BaTiAsPS8 (P3, No. 143); HISS (remark: doubtful: it includes the strain energy of another functional's geometry); ΔE_mix vs. P-3 BaTiP2S8 and P-3 BaTiAs2S8: 1.479 meV/atom